Simulation summary

At the r2SCAN shifted to the HSE06 gap+SOC level, Pb4SeCl6 (Cm, no. 8) shows a calculated absorption onset relative to the band gap of 0.13 eV, an absorption threshold for vertical transitions at α = 10 μm⁻¹ of 3.07 eV, a direct absorption coefficient at 589 nm of 0.00 per μm and a η_max of an ideal 0.5 μm thick solar cell (direct transitions only) of 12.0 %.
According to r2SCAN, Ba4YNb3O12 (Im-3m) has an avg. Bader charge (Ba) of 1.58 e, an avg. Bader charge (Y) of 2.16 e, an avg. Bader charge (Nb) of 2.61 e and an avg. Bader charge (O) of -1.36 e.
At the r2SCAN level, Sn2Au3Ag4 (C2/m, no. 12) shows a density of states at the Fermi energy of 0.30 per eV per atom.
According to r2SCAN, Ta3Nb (Fm-3m) has an absorptive part of the interband relative permittivity at 3 eV of 17 and an absorptive part of the interband relative permittivity at 5 eV of 18.
At the r2SCAN+U level, Ni2K3F7 (I4/mmm, no. 139) shows a magnetic moment per atom of 0.00 μ_B/atom.
According to r2SCAN+U, SnHfFe2O6 (P1, no. 1) has an elastic constant C24 of 11.7 GPa, an elastic constant C25 of -3.5 GPa, an elastic constant C26 of -3.2 GPa, an elastic constant C34 of -4.5 GPa, an elastic constant C35 of -0.3 GPa and an elastic constant C36 of 0.0 GPa.
At the r2SCAN level, Ti6Sn2Sb (P-62m) shows a product of resistivity and electron mean free path along the least favourable axis of 78.6 ×10⁻¹⁶ Ω m².
According to r2SCAN, IrRuFeV (Pmmm, no. 47) has an EFG V_zz (Ru) of 6.53 ×10²¹ V/m², a (V_xx − V_yy)/V_zz at the Ru site of 0.93, a Ru quadrupolar coupling magnitude of 72.6 MHz and a highest Ru NQR frequency of 19.4 MHz.